Simulation summary

Compound & Case & Method & Remark & Result \\
\hline
dissociation of adsorbed Al(CH$_{3}$)$_{2}$F into adsorbed Al(CH$_{3}$)$_{2}$ and an adsorbed F atom on Al-terminated γ-TiAl(110) & - & RPBE//rev-vdW-DF2 & the top lies below the separated reactants or products & E$_{a}$ from the adsorbed reactant 0.46 eV; energy of the activated complex relative to the reactant in the gas phase -0.22 eV \\
SiCl$_{3}$(ads) → SiCl$_{2}$(ads) + Cl(ads) on C54-TiSi$_{2}$(131) (Si/Ti termination, a < b < c) & - & RPBE//rev-vdW-DF2 & - & E$_{a}$ from the adsorbed reactant 0.07 eV \\
N(CH$_{3}$)$_{3}$ loss from AlH$_{3}$(N(CH$_{3}$)$_{3}$)* to give AlH$_{3}$* + N(CH$_{3}$)$_{3}$* on Al$_{3}$Ta(110) (Al-terminated) & - & rev-vdW-DF2 & this method missed its lab check & E$_{a}$ from the adsorbed reactant 0.57 eV; energy of the activated complex relative to the reactant in the gas phase -1.03 eV \\
CH$_{2}$CC(a) → CHCC(a) + H(a) on the Ir(211) facet & - & RPBE//rev-vdW-DF2 & - & E$_{a}$ from the adsorbed reactant 1.21 eV \\
the reaction CH2CCCCH2* → CH2CC* + CH2C* on Sc/Si-terminated ScSi(010) (axes c < a < b) & - & r²SCAN+rVV10//rev-vdW-DF2 & the same calculation in rev-vdW-DF2 missed its lab check & E$_{a}$ from the adsorbed reactant 1.39 eV; energy of the activated complex relative to the reactant in the gas phase -2.25 eV \\
the reaction Al(CH3)2F* → Al(CH3)2* + F* on Mo(111) & - & optB88-vdW//rev-vdW-DF2 & the same calculation in rev-vdW-DF2 missed its lab check & E$_{a}$ from the adsorbed reactant 0.76 eV; energy of the activated complex relative to the reactant in the gas phase -2.14 eV \\
the reaction CCHCH2CC* → CCHCHCC* + H* on Ru(0001) & - & r²SCAN+rVV10//rev-vdW-DF2 & the same calculation in rev-vdW-DF2 missed its lab check & E$_{a}$ from the adsorbed reactant 0.81 eV \\
elementary step IrCl(CO)* → IrCl* + CO* on IrAl(110) with mixed Al/Ir termination & - & rev-vdW-DF2 & this method missed its lab check & E$_{a}$ from the adsorbed reactant 0.98 eV \\
CH$_{3}$C* → CH$_{2}$C* + H* on the Al-terminated Al$_{3}$Ti(110) surface & - & r²SCAN+rVV10//rev-vdW-DF2 & the same calculation in rev-vdW-DF2 missed its lab check & E$_{a}$ from the adsorbed reactant 0.67 eV \\
reaction cyclo[CCCHCHCH]* → CHCHCHCC* on Ni-terminated δ-Ni2Si(100) (axes b < a < c) & - & optB88-vdW//rev-vdW-DF2 & the same calculation in rev-vdW-DF2 missed its lab check & E$_{a}$ from the adsorbed reactant 1.32 eV \\
elementary step SiHF* → SiF* + H* on the Si-terminated (011) surface of PtSi (axes b < a < c) & - & r²SCAN+rVV10//rev-vdW-DF2 & the same calculation in rev-vdW-DF2 missed its lab check; the barrier may be too low, as DFT didn't follow the whole path & E$_{a}$ from the adsorbed reactant 0.47 eV \\
reaction Co(acac)* → Co(CH3C(O)CHC(CH2)O)* + H* on Al/Co-terminated CoAl(110) & acac: acetylacetonate & RPBE//rev-vdW-DF2 & the program warned about an electronic state & E$_{a}$ from the adsorbed reactant 0.45 eV \\
SiHOC(CF$_{3}$)(CHC(CF$_{3}$)(O))* → hfac* + SiH* on Cu(111) & hfac: hexafluoroacetylacetonate & r²SCAN+rVV10//rev-vdW-DF2 & the same calculation in rev-vdW-DF2 missed its lab check & E$_{a}$ from the adsorbed reactant 0.72 eV \\
CH$_{3}$F(ads) → CH$_{3}$(ads) + F(ads) on NiSi(111) with mixed Ni/Si termination & - & RPBE//rev-vdW-DF2 & a structure isn't fully relaxed & E$_{a}$ from the adsorbed reactant 0.54 eV; energy of the activated complex relative to the reactant in the gas phase 0.62 eV \\
loss of one Cl atom from adsorbed SiClF to the surface, forming SiF* and Cl*, on Si-terminated MoSi$_{2}$(112) in the tetragonal phase & - & rev-vdW-DF2 & this method missed its lab check & E$_{a}$ from the adsorbed reactant 0.31 eV \\
cyclo[C(CHCH$_{3}$)CHCHCHCH](a) → cyclo[C(CHCH$_{2}$)CHCHCHCH](a) + H(a) step on a RuAl(100) slab with Al termination & - & RPBE//rev-vdW-DF2 & - & E$_{a}$ from the adsorbed reactant 1.29 eV; energy of the activated complex relative to the reactant in the gas phase -0.12 eV \\
dissociation of adsorbed SiHCH$_{3}$ into adsorbed CH$_{3}$ and SiH on the Si-terminated NiSi$_{2}$(111) surface & - & r²SCAN+rVV10//rev-vdW-DF2 & the same calculation in rev-vdW-DF2 missed its lab check & E$_{a}$ from the adsorbed reactant 1.35 eV \\
H loss from adsorbed Mo(NH$_{2}$)Br$_{2}$ to give Mo(NH)Br$_{2}$* and H* on β-Mo$_{2}$N(001) with Mo/N termination & - & optB88-vdW//rev-vdW-DF2 & the same calculation in rev-vdW-DF2 missed its lab check & E$_{a}$ from the adsorbed reactant 1.51 eV \\
the reaction SiH2N(C(CH3)(NCH(CH3)2))(CH(CH3)2)* → SiHN(C(CH3)(NCH(CH3)2))(CH(CH3)2)* + H* on Si-terminated CoSi2(111) & - & rev-vdW-DF2 & this method missed its lab check & E$_{a}$ from the adsorbed reactant 0.54 eV \\
CH$_{3}$CHCHC(a) → CH$_{2}$CHCHC(a) + H(a) on the Rh(111) facet & - & r²SCAN+rVV10//rev-vdW-DF2 & the same calculation in rev-vdW-DF2 missed its lab check; the slab's lower magnetic state isn't used & E$_{a}$ from the adsorbed reactant 0.39 eV \\
the reaction Al(Me-amd)(CH3)* → Al(Me-amd)* + CH3* on Co(0001) & Me-amd: N,N'-dimethylacetamidinate & rev-vdW-DF2 & this method missed its lab check & E$_{a}$ from the adsorbed reactant 1.48 eV \\
the reaction SiH2CH3* → SiHCH3* + H* on Si-terminated Mo5Si3(110) & - & rev-vdW-DF2 & this method missed its lab check; the barrier may be too low, as DFT didn't follow the whole path & E$_{a}$ from the adsorbed reactant 0.62 eV \\
reaction Ru(dmbd)* → Ru(CH3C(CH2)C(CH2)CH2)* + H* on Ru/Si-terminated CsCl-type RuSi(110) & dmbd: 2,3-dimethylbutadiene & RPBE//rev-vdW-DF2 & the barrier may be too low, as DFT didn't follow the whole path & E$_{a}$ from the adsorbed reactant 1.05 eV \\
Al(CH$_{3}$)$_{3}$F(ads) → Al(CH$_{3}$)$_{3}$(ads) + F(ads) on RhAl(110) with mixed Al/Rh termination & - & rev-vdW-DF2 & this method missed its lab check; only an estimate, as no saddle converged; the top lies below the separated reactants or products & E$_{a}$ from the adsorbed reactant 0.01 eV \\
the reaction CH3I* → CH3* + I* on W(110) & - & rev-vdW-DF2 & this method missed its lab check & E$_{a}$ from the adsorbed reactant 0.28 eV; energy of the activated complex relative to the reactant in the gas phase -0.95 eV \\
surface reaction Ti(NH$_{3}$)I$_{2}$(ads) → Ti(NH$_{2}$)(HI)I(ads) on TiN(100) with N/Ti termination & - & optB88-vdW//rev-vdW-DF2 & the same calculation in rev-vdW-DF2 missed its lab check; only an estimate, as no saddle converged; the top lies below the separated reactants or products & E$_{a}$ from the adsorbed reactant 1.04 eV \\
the reaction CH3CH2OH* → CH3CHOH* + H* on Ni(111) & - & rev-vdW-DF2 & this method missed its lab check & E$_{a}$ from the adsorbed reactant 0.77 eV; energy of the activated complex relative to the reactant in the gas phase 0.11 eV \\
reaction Al(hfac)I2* → AlI2* + hfac* on Al-terminated θ-CuAl2(001) & hfac: hexafluoroacetylacetonate & RPBE//rev-vdW-DF2 & an adsorbate has partly split & E$_{a}$ from the adsorbed reactant 0.58 eV \\
the reaction SiHI2* → SiHI* + I* on Si-terminated TiSi(210) (axes b < c < a) & - & RPBE//rev-vdW-DF2 & a bond is so stretched that an adsorbate may be little more than its pieces; the path may not begin at the reactant's pose & E$_{a}$ from the adsorbed reactant 0.08 eV \\
elementary step CCHCHCHC* → CHCHCHC* + C* on Mo$_{3}$Si(110) with Si termination & - & r²SCAN+rVV10//rev-vdW-DF2 & the same calculation in rev-vdW-DF2 missed its lab check; the barrier may be too low, as DFT didn't follow the whole path & E$_{a}$ from the adsorbed reactant 1.55 eV \\
CH_ad → C$_{ad}$ + H_ad on Al/Sc-terminated Al$_{3}$Sc(111) & - & r²SCAN+rVV10//rev-vdW-DF2 & the same calculation in rev-vdW-DF2 missed its lab check & E$_{a}$ from the adsorbed reactant 1.56 eV \\
SiHI$_{3}$* → SiHI$_{2}$* + I* on the Si-terminated NbSi$_{2}$(10-12) surface & - & RPBE//rev-vdW-DF2 & an adsorbate has partly split; the barrier may be too low, as DFT didn't follow the whole path & E$_{a}$ from the adsorbed reactant 0.12 eV \\